DFT results

[HSE] AlIn5P4As2 [P3m1], +2.4% isotropic strain within the (0001) plane: lowest zone-center optical phonon frequency (negative if imaginary) = 34.58 cm-1
[PET-OMAD-S (machine-learned potential)] Au2Al2S2TeSe [P1]: ΔHf = -0.49 eV atom⁻¹
[CHGNet 0.3.0 (machine-learned potential)] In2Tl3Cl2Br3 [Cm], +1.2% isotropic strain within the (001) plane: volume = 36.1 Å³/atom
[r²SCAN] InNa3I2Cl4 [P-1], +3% isotropic strain within the (001) plane: energy relative to the unstrained structure = 4.689 meV per atom, mean in-plane stress σ∥ (positive = tensile) = 0.807 GPa
[GGA-PBEsol] Zn5MgO6 [P-3m1], under 6 GPa pressure (remark: without LO-TO splitting): ω_max(Γ) = 615 cm-1
[PET-MAD-S 1.6+D3(BJ) (machine-learned potential)] Hg6MgTe7 [R3m], uniaxial [0001] strain of +0.8%: lowest zone-center optical phonon frequency (negative if imaginary) = 12.12 cm-1
[r²SCAN] AlTi4MgC2 [P-6m2], lattice parameters set to MgV4AlC2 values: density of states N(E) averaged over approximately EF ± 0.2 eV = 0.547 states/eV per atom
[GGA-PBEsol] Nb2RuNiSn2 [I-42d]: volume = 18.4 Å³/atom
[HSE06+D3(BJ)] OsNO2F6 [Cmmm], at 6 GPa: volume = 11.3 Å³/atom
[r²SCAN] Al2Co3Ge [Cmmm], lattice parameters set to Co3Ga2Ge values: density of states N(E) averaged over approximately EF ± 0.2 eV = 0.320 states/eV per atom, near-EF spin polarization = 37.72 %, largest on-site spin moment = 0.701 Bohr magnetons
[HSE] TaHfN2 [I41/amd]: density of states N(E) averaged over approximately EF ± 0.2 eV = 0.326 states/eV per atom
[HSEsol] PtNiF6 [R-3] (remark: doubtful: the cell and its end members may not have kept one structure): ΔE_mix vs. R-3c PtF3 and R-3c NiF3 = -367.7 meV per atom
[rMS-RPBEl] Zn3Mg3S2Se2Te2 [P1]: computed electronic band gap = 1.74 eV
[BLYP] InVO4 [Cmcm], +2.25% shear strain between [010] and [001]: energy relative to the unstrained structure = 1.331 meV per atom, shearing stress = 0.872 GPa
[PBEsol+DMFT] AlPdZrLi [F-43m]: highest long-lived on-site d-electron moment in the paramagnetic (PM) phase = 0.014 Bohr magnetons, largest instantaneous d-electron local moment = 0.826 Bohr magnetons
[GGA-PBEsol] W3Si4 [I4/mmm], +1.12% shear, axes [110] and [001] (remark: without LO-TO splitting): ω_max(Γ) = 439 cm-1
[SevenNet-0 (machine-learned potential)] BiSr2H2 [I4/mmm], lattice parameters set to Sr2BiF2 values: lowest zone-center optical phonon frequency (negative if imaginary) = 67.20 cm-1
[GGA-PBEsol] AlBNP [Pmc21], -1.5% biaxial strain in the (100) plane: volume = 11.3 Å³/atom
[PET-OMat-S (machine-learned potential)] Ba3In2As3P [C2] (remark: without LO-TO splitting): ω_max(Γ) = 275 cm-1
[HSE] Y2LaNC2 [P-3m1], +2% (0001) biaxial strain, out-of-plane dimension fixed: computed electronic band gap = 0.00 eV
[BLYP] ZnLaGe [P6/mmm]: density of states N(E) averaged over approximately EF ± 0.2 eV = 0.747 states/eV per atom
[MS2] GaCoRe2 [F-43m], lattice parameters set to Mn2CoGa values: density of states N(E) averaged over approximately EF ± 0.2 eV = 0.336 states/eV per atom, average band velocity magnitude at EF = 3.743 10⁵ m/s, near-EF spin polarization = 35.39 %, largest on-site spin moment = 1.499 Bohr magnetons
[PET-OMAD-S (machine-learned potential)] Al3PAsSb [Cm] (remark: without LO-TO splitting): ω_max(Γ) = 410 cm-1
[PBEsol+D3(BJ)] Ga3InPSb3 [P3m1], under uniaxial strain of -3% in the [1-100] direction, other dimensions fixed: density of states N(E) averaged over approximately EF ± 0.2 eV = 0.090 states/eV per atom